First-principles data

compound & space group & case & theory & remark & isotropic component of the ¹⁷⁷Hf hyperfine tensor [MHz] & ¹⁷⁷Hf dipolar HFC A_dip (A∥ = A_iso + 2A_dip) [MHz] \\
\hline
monoclinic HfO2 & P21/c & Si on Hf's site next to Si on Hf's site, charge +1, spin 1/2, about C1 symmetry, nucleus: Hf with 7 O at 2.01 to 2.27 Å, 2.27 Å from the atom with the most spin & r2SCAN on HSE06 geometries & the isotropic part lacks core polarization & -18.9 & -0.94 \\
ordered Hf₀.₅Zr₀.₅O₂ & Pc & Al substituting for Hf neighboring Ga substituting for Hf (Al_Hf–Ga_Hf), polar orthorhombic phase, Hf and Zr in alternate (001) planes, charge -1, spin 1/2, about C1 symmetry, nucleus: Hf with 7 O at 2.05 to 2.30 Å, 3.59 Å from the atom with the most spin & HSE06 & this charge is never the stable one; the isotropic part lacks core polarization & -7.33 & 0.50 \\